At the RPBE//rev-vdW-DF2 level, the surface reaction cyclo[CH(SiCl2)CHCHCHCH](ads) → cyclo[CH(SiCl)CHCHCHCH](ads) + Cl(ads) on CoSi(100) with mixed Co/Si termination shows an ETS − EIS, with the adsorbed reactant as initial state of 0.38 eV.

At the r²SCAN+rVV10//rev-vdW-DF2 level, *H2O → *OH + *H on the Ni/Si-terminated NiSi(111) facet (remark: the same calculation in rev-vdW-DF2 missed its lab check) shows an ETS − EIS, with the adsorbed reactant as initial state of 0.31 eV and a transition-state energy relative to the gas-phase reactant of -0.47 eV.

According to RPBE//rev-vdW-DF2, the H-transfer step from adsorbed SiHI to the Mo(321) surface, SiHI* → SiI* + H* has an ETS − EIS, with the adsorbed reactant as initial state of 0.05 eV.

At the rev-vdW-DF2 level, the reaction Rh(Me-amd)(CO)2* → Rh(CH3NC(CH3)NCH2)(CO)2* + H* on Rh(111) (Me-amd: N,N'-dimethylacetamidinate) (remark: this method missed its lab check) shows an ETS − EIS, with the adsorbed reactant as initial state of 0.70 eV and a transition-state energy relative to the gas-phase reactant of -2.86 eV.

According to rev-vdW-DF2, acetylacetonate ligand transfer to the Al/Ni-terminated NiAl(110) surface (Al(C2H5)(acac)* → Al(C2H5)* + acac*) (acac: acetylacetonate) (remark: this method missed its lab check) has an ETS − EIS, with the adsorbed reactant as initial state of 1.11 eV.

At the RPBE//rev-vdW-DF2 level, *Ti(NH)Cl2 → *TiNCl2 + *H on the N/Ti-terminated TiN(100) facet shows an ETS − EIS, with the adsorbed reactant as initial state of 1.30 eV.

At the rev-vdW-DF2 level, the reaction Cu(hfac)2* → Cu(hfac)* + hfac* on Cu(111) (hfac: hexafluoroacetylacetonate) (remark: this method missed its lab check) shows an ETS − EIS, with the adsorbed reactant as initial state of 0.10 eV and a transition-state energy relative to the gas-phase reactant of -1.55 eV.

At the r²SCAN+rVV10//rev-vdW-DF2 level, the reaction CNH2* → NH2* + C* on Si-terminated TiSi(210) (axes b < c < a) (remark: the same calculation in rev-vdW-DF2 missed its lab check) shows an ETS − EIS, with the adsorbed reactant as initial state of 1.84 eV.

According to optB88-vdW//rev-vdW-DF2, the reaction AlCl4* → AlCl3* + Cl* on Al-terminated RuAl(100) (remark: the same calculation in rev-vdW-DF2 missed its lab check) has an ETS − EIS, with the adsorbed reactant as initial state of 0.20 eV.

At the RPBE//rev-vdW-DF2 level, SiF3(ads) → SiF2(ads) + F(ads) on Si-terminated IrSi(011) (axes b < a < c) shows an ETS − EIS, with the adsorbed reactant as initial state of 0.26 eV.

According to r²SCAN+rVV10//rev-vdW-DF2, N(CH3)2(a) → CH3NCH2(a) + H(a) on the Al-terminated (110) face of Al3Ti (remark: the same calculation in rev-vdW-DF2 missed its lab check) has an ETS − EIS, with the adsorbed reactant as initial state of 1.33 eV.

According to rev-vdW-DF2, the surface reaction CNH* → CN* + H* on the Ni-terminated δ-Ni2Si(100) surface (axes b < a < c) (remark: this method missed its lab check) has an ETS − EIS, with the adsorbed reactant as initial state of 0.89 eV.